At the PET-OMat-S (machine-learned potential) level, Ti2CN (P-6m2) shows a formation energy of -1.20 eV per atom.

At the PET-OMAD-S (machine-learned potential) level, ScCu2Si2 (I4/mmm) shows a formation energy of -0.57 eV per atom.

According to PET-OMAD-S (machine-learned potential), cubic Cd-In compound CdIn2 (Fm-3m) has a formation energy of 0.05 eV per atom.

At the GGA-PBEsol level, rhombohedral lutetium hafnium boride LuHf2B6 (R-3m) shows a formation energy of -0.99 eV per atom.